formula & space group & method & result \\
\hline
trigonal indium tin antimonide InSnSb & P3m1, no. 156 & r2SCAN+rVV10 & energy of formation -0.02 eV/atom \\
hexagonal zirconium tantalum nitride Zr$_3$Ta$_2$N$_4$(21$\bar{3}$0) surface & P6$_3$/mmc, no. 194 & DFT (PBEsol) & work function 3.26 eV \\
tetragonal intermetallic V$_5$Rh$_3$(210) surface & P$\bar{4}$m2, no. 115 & r2SCAN meta-GGA & work function 4.20 eV \\
ZnBe2Se3 & P31 & r2SCAN+rVV10 & net moment 0.00 μB/atom \\
orthorhombic intermetallic HfMnZn$_2$ & Pmm2, no. 25 & r2SCAN meta-GGA & energy of formation -0.20 eV/atom \\
cubic intermetallic Nb$_6$MnPd & Pm$\bar{3}$, no. 200 & r2SCAN meta-GGA & shear modulus 78 GPa; Young's modulus 203 GPa \\
manganese(II) titanate-II & - & r2SCAN meta-GGA & largest altermagnetic splitting 0.06 eV; lead of the best altermagnetic order over the best other 4.7 meV per magnetic atom \\
CdI2-type cobalt dibromide & - & r2SCAN+rVV10 & shear modulus 14 GPa; Young's modulus 35 GPa \\
rhombohedral MgNaO$_6$TaTi & R3, no. 146 & DFT (PBEsol) & net moment 0.00 μB/atom \\
CsCe(BO3)(CO3) & Cc & r2SCAN+rVV10 & bulk modulus 50 GPa \\
Y2MoN4 & Pnma & r2SCAN meta-GGA & net moment 0.00 μB/atom \\
tetragonal tantalum niobium iron silicide TaNb$_4$Fe$_4$Si$_4$ & I4/m, no. 87 & r2SCAN meta-GGA & density 7.90 g/cm³; energy above competing phases 17 meV/atom; cohesive energy 6.00 eV/atom; states at Fermi level 0.43 per eV per atom \\
monoclinic HfPS$_6$Sb & P2$_1$/c, no. 14 & r2SCAN+rVV10 & density 3.69 g/cm³; energy above competing phases 29 meV/atom; cohesive energy 4.28 eV/atom \\
monoclinic nickel iron oxide NiFe$_3$O$_6$ & P2$_1$, no. 4 & r2SCAN+U & bulk modulus 200 GPa \\
monoclinic O$_4$SeSn$_2$ & P2, no. 3 & r2SCAN+rVV10 & net moment 0.00 μB/atom \\
Be2SnF8 & Pbam & r2SCAN meta-GGA & mean voltage with Li down to 1.5 V 3.13 V; capacity for Li down to 1.5 V 371 mAh/g; change of volume with Li down to 1.5 V 37 % \\